crystal  space group  case  method  remark  result
La-doped, O-deficient tetragonal Hf0.5Zr0.5O2 (P42/nmc) with La on 12.5% of cation sites and compensating vacancies on 3.12% of O sites  -  on a (001) polar-phase template at 0% epitaxial strain, in its own energetically favored orientation, one Hf14Zr14La4O62 quasirandom configuration  r2SCAN+rVV10  the tetragonal cell is distorted, and is tetragonal only on average  average dynamical charge of La, Born (transverse) 4.21 e; average dynamical charge of Hf, Born (transverse) 5.23 e; average dynamical charge of Zr, Born (transverse) 5.34 e; average dynamical charge of O, Born (transverse) -2.66 e
amorphous InGaZnO4 of low density (5.53 g/cm³)  -  Ga atom (bonded to 4 O; 3.08 Å from the defect) at interstitial H (charge -1; as H on metal; nearest metals Zn at 1.7 Å, Ga at 1.8 Å, Zn at 2.2 Å, Ga at 2.9 Å and Ga at 3.1 Å)  LAK on r2SCAN geometries  such values missed their lab check; a learned potential made the glass; usually not the lowest form at this charge  nuclear quadrupole coupling constant C_Q of ⁷¹Ga 18.3 MHz
reactant complex of the gas-phase reaction Mo(N(CH3)2)4 + SiH3OH → Mo(N(CH3)2)3(OSiH3) + HN(CH3)2  -  singlet; second reactant: a molecular model of a lone silanol, in its smallest model; surface modeled: silica  PBE0-D3(BJ)//ωB97X-D3(BJ)  not checked against measurements  enthalpy relative to the separated reactants at 298 K -16.0 kJ mol⁻¹
amorphous Ta2O5 surface bearing 4.7 OH groups per nm²  -  H2 adsorbed on a full inhibitor layer of (dimethylamino)trimethylsilane (bound by SiMe3(NMe2) + H* → SiC3H9* + C2H7N; 3.9 per nm²), 1.27 nm² supercell, gas pressure 10 Pa  transition-state theory on HSE06-D3(BJ)//r2SCAN+rVV10  r2SCAN+rVV10 missed its lab check on layers' densities and losses; one patch of a glass that a learned potential made; the slab has a lower form  base-10 logarithm of the equilibrium fractional coverage of the intact adsorbate at 250 °C, without reactions -7.1
Cu_i in amorphous WO3  -  charge state q = +1, electron chemical potential at midgap, average over the cells' most stable sites  PBEsol on r2SCAN geometries  not checked against measurements; a learned potential made the glass; the glass settled further in some cells  formation energy with μ_Cu = E(bulk Cu) -1.11 eV; solution energy relative to a free copper atom -5.19 eV
isolated F adatom on Co(0001)  -  -  RPBE  -  closest Co separation at the energetically most favourable adsorption site 2.10 Å; adsorption height at the most stable site, measured from the clean surface's topmost atom 1.52 Å; Bader partial charge at the energetically preferred site -0.70 e; magnitude of the adatom's Hirshfeld magnetic moment (spin only) at the lowest-energy site 0.11 Bohr magnetons; energy in the hcp hollow less that in the fcc hollow -0.091 eV
amorphous InZnO_x (In/Zn = 1/3)  -  Zn atom (bonded to 4 O; 3.88 Å from the defect) (the higher in coupling of 2 such) at an O vacancy (charge 0; the missing O was bonded to 1 In and 3 Zn; nearest metals Zn at 1.4 Å, Zn at 1.8 Å, In at 2.0 Å, Zn at 2.5 Å and Zn at 3.1 Å)  HSE06 on r2SCAN geometries  such values missed their lab check; a learned potential made the glass; the structure isn't a minimum in HSE06  ⁶⁷Zn quadrupole coupling constant (C_Q) 13.1 MHz
amorphous Si3N4 with 4.3 NH2 and 4.3 NH per 100 Å² of surface  -  bis(ethylcyclopentadienyl)ruthenium adsorbed on a full inhibitor layer of acetylacetone (enol) (bound by Hacac + NH2* → C5H7O2* + NH3; 3.4 per nm²), less one molecule per cell,, 1.16 nm² surface unit cell  r2SCAN+rVV10  one patch of a glass that a learned potential made; the slab has a lower form  closest H···H contact between the adsorbed molecule and the inhibitor layer 1.98 Å; Ru height of the precursor above the pristine layer's top heavy atom 1.5 Å; Q_Bader(adsorbate) 0.01 e
Fe in place of Ti at the head-to-tail 90° domain wall on (101) in tetragonal PbTiO3  -  charge -1, defect at (0.5, 0.5, 0.5) of the non-polar parent's cell, one defect per 89 Å² of wall  HSE06 on r2SCAN+rVV10 geometries  not checked against measurements; the periodic cell distorts the wall's potential step; uncorrected for its images' field, which can attract the wall  E_bind (defect–wall, positive when attractive) 0.054 eV; magnitude of the defect energy difference between the two domains 0.006 eV
three-coordinated Si defect (2 × Si, 1 × O neighbors) near the interface of Si(001) with Al2O3  -  0.6 Å into the Si from interface 1, the upper (001) face of Si against Al2O3, total charge 0, reaction: Si• + HF → Si-F + H  r2SCAN + transition-state theory with a kT/h prefactor  one path at one site in one model; a route with other bond changes is lower; the released atom ends up bonded, not free; not checked against measurements  lg(kf/s⁻¹), ZPE-corrected, at 125 °C -4.0; lg(kf/s⁻¹), ZPE-corrected, at 400 °C 3.1; log10(k_rev/s⁻¹) with zero-point energy correction at 125 °C -8.4; log10(k_rev/s⁻¹) with zero-point energy correction at 400 °C 0.6
Pbcn Hf0.5Zr0.5O2 (111) slab in vacuum (4 cation layers)  -  pristine surface, alternating planes of hafnium and zirconium, indexed using lattice parameters 4.9, 5.7 and 5.2 Å  one-shot HSE06 on r2SCAN+rVV10 orbitals and geometries  this method missed its lab check; it may have no barrier to the lower form; only metastable; the k-mesh can miss a band edge  ionisation energy I from bulk Ev at the face with higher E_vac 8.53 eV; bulk-based ionization potential (IP) of the surface with lower E_vac 8.40 eV
(CH3)3CN adsorbed on Mo(110)  -  -  RPBE//rev-vdW-DF2  the same calculation in rev-vdW-DF2 missed its lab check  reaction energy to form it from the gases CH4, NH3 and H2 2.51 eV
C1 W1  P-6m2, no. 187  substrate-free layer, 4.12 nm thick, parallel to the (0001) plane, 29 atomic layers thick, W-terminated top and bottom, current in the [1-100] direction at 300 K  r²SCAN  not checked against measurements  ballistic conductance per width G/W at -0.2 eV relative to the Fermi level 19.9 G₀/nm; ballistic conductance per width G/W at -0.1 eV relative to the Fermi level 17.6 G₀/nm; ballistic conductance per width G/W at +0.1 eV relative to the Fermi level 13.5 G₀/nm; ballistic conductance per width G/W at +0.2 eV relative to the Fermi level 11.6 G₀/nm
Pt(MeCp)Me3 adsorbed on Si(100)-(2×1), with one Cl on each dimer atom  -  molecularly adsorbed at 0.85 per nm²  r2SCAN+rVV10  -  shortest nonbonded distance from H of the adsorbed species to Cl of the substrate surface 2.79 Å; largest change in Pt-C bond length on adsorption 0.014 Å
elementary step *Al(acac)I → *AlI + *acac over Al/Ni-terminated NiAl(110)  -  acac: acetylacetonate  rev-vdW-DF2  this method puts whole depositions too far uphill  ΔEr (each adsorbed species calculated separately) 1.07 eV
SiBCN (amorphous, 8 at% H, model formula Si28B24N54C8H10)  -  reaction Si-N + H2O → Si-OH + H-N of one molecule with one Si-N bond, for a single Si–N bond of 1.71 Å chosen as representative, the attacked Si having 3 N and 1 C nearest neighbours and the leaving N having 1 H and 2 Si, at 114° and 128° to the bond  rev-vdW-DF2 on r2SCAN+rVV10 geometries  the same calculation in r2SCAN+rVV10 missed its lab check on reaction energies; the glass is a bond-switching model; this glass's gap and easiest reactions may be those of defects; the attacked bond doesn't fully break  energy of the product minus that of the free molecule plus the empty glass 1.07 eV